{"formula": "gas-phase reaction Co(Me-amd)3 + H2O → Co(OH)(Me-amd)2 + HMe-amd", "case": "Me-amd: N,N'-dimethylacetamidinato", "xc": "transition-state theory on PBE0-D3(BJ)", "remark": "not checked against measurements; the saddle lies below the separated products; the products need a change of spin; the barrier from the reactants' complex may be much higher", "lg(k′/s⁻¹) at 200 °C and 100 Pa coreactant partial pressure, pseudo-first-order": -2.5, "lg(k′/s⁻¹) at 300 °C and 100 Pa coreactant partial pressure, pseudo-first-order": -1.5, "lg(k′/s⁻¹) at 400 °C and 100 Pa coreactant partial pressure, pseudo-first-order": -0.8}
{"formula": "GaN (wurtzite), Ca content 16.7% and Zr content 16.7% of cation sites", "case": "(0001)-oriented film at -2% biaxial strain, single Ga32Ca8Zr8N48 special quasirandom structure, monodomain", "xc": "LDA", "remark": "the same calculation in r2SCAN+rVV10 missed its lab check", "d33,eff of a clamped film along the film normal [pm/V]": 3.80}
{"formula": "the reaction Co(tmeda)Cl2* → Co(tmeda)Cl* + Cl* on Co/Si-terminated CoSi(100) precovered with 3.8 I per nm²", "case": "1.56 nm² cell, tmeda: tetramethylethylenediamine", "xc": "rev-vdW-DF2", "remark": "the search may have missed a lower arrangement of the layer", "TS Co···Cl distance (bond cleavage) [angstrom]": 3.18, "imaginary frequency of the transition state (magnitude, rigid slab) [cm^-1]": 74, "transition-state net Bader charge of the adsorbate [e]": -0.21, "ΔZPE‡ (forward) [eV]": 0.00}
{"formula": "ferroelectric LiTaO3", "sg": "R3c", "case": "Pt on Li's site", "xc": "HSE", "remark": "a further charge may be stable", "lower end of the stable charge-state range [e]": -1}
{"formula": "the reaction HCHO* → HCO* + H* on Ru(0001) precovered with 1.9 chd per nm²", "case": "1.59 nm² cell, chd: 1,3-cyclohexadiene", "xc": "harmonic transition-state theory on rev-vdW-DF2", "remark": "this method missed its lab check on clean surfaces' barriers; any barrier to entering the layer is left out", "log10(s_r) at 300 °C, with s_r the reactive sticking coefficient without blocking by the layer": 0.0}
{"formula": "bare a-HfO2 surface", "case": "C atom (in C2H3O2; bonded to 2 O and C) of reacted acetic acid (split into C2H3O2 (on Hf) and H (on O)), areal coverage of 0.84 per square nanometer", "xc": "r2SCAN ΔSCF on r2SCAN+rVV10 geometries", "remark": "its lab check passed, but had no case like this; one small patch, and a learned potential made the glass; other products may be lower; less sure, as electrons probably drifted into a level that the hole pulls down", "C 1s core-level binding energy (CLBE, from the surface's pre-adsorption vacuum level, aligned to one measured peak) [eV]": 293.93}
{"formula": "indium gallium zinc oxide", "sg": "R3m", "case": "Y_Ga defect, ordered approximant, 1×10²⁶ neutral defects/m³", "xc": "PBEsol (partly with r2SCAN force constants) + T-matrix and Boltzmann transport", "remark": "the same calculation in r2SCAN missed its lab check; the real, disordered material conducts heat much less well", "average inverse phonon lifetime due to defects at 1.5 THz [ns⁻¹]": 0.70, "average inverse phonon lifetime due to defects at 2 THz [ns⁻¹]": 6.5}
{"formula": "vapor-phase conversion of NbBr5 to Nb(CH3CH(CH3)O)Br4 by protonolysis with CH3CH(CH3)OH (byproduct HBr)", "xc": "transition-state theory with Eckart tunneling on ωB97M-V//ωB97X-D3(BJ)", "remark": "this method missed its lab check on rates; overstated, as the saddle lies below the reactants", "log10 of the per-collision reaction probability at 100 °C in the high-pressure limit": -4.9, "log10 of the per-collision reaction probability at 200 °C in the high-pressure limit": -5.2, "log10 of the per-collision reaction probability at 300 °C in the high-pressure limit": -5.4, "log10 of the per-collision reaction probability at 400 °C in the high-pressure limit": -5.5}